Compound & Symmetry & Theory & Closest B–O contact distance [Å] & Closest Na–O contact distance [Å] & Closest Tl–O contact distance [Å] \\
\hline
Tl$_{2}$Na$_{2}$B$_{10}$O$_{17}$ & C2/c & r²SCAN & 1.35 & 2.32 & 2.83 \\